DFT results

HSEsol run on hexagonal WSn₂(0001) surface (P6₂22), film 7.5 angstroms in thickness finished: computed energy band gap = 0.00 eV